Calculated properties

PBEsol gives model 869654 of the silicon (001) surface with an extra 1 Ge, 1 P and 3 H an energy relative to the initial configuration of -1.84 eV.

PBEsol predicts that InP: the InP(110) surface with 2 O and 2 H added, and 3 In removed, structure 8d0389 has an energy relative to the initial configuration of -0.25 eV.

PBEsol gives GaN: GaN with 1 O added, and 1 Ga and 1 N removed, in charge state −1, structure 626a9b an energy relative to the initial configuration of -1.26 eV.

DFT (r2SCAN) gives SiO2: α-quartz with 2 C, 1 N and 1 H added, and 2 Si removed, structure 092478 an energy relative to the initial configuration of -0.79 eV.